{"compound": "V5Ga3", "space_group": "I-4m2, tetragonal", "method": "DFT-r2SCAN", "DOS near EF (about ±0.4 eV) [states/eV per atom]": 0.664}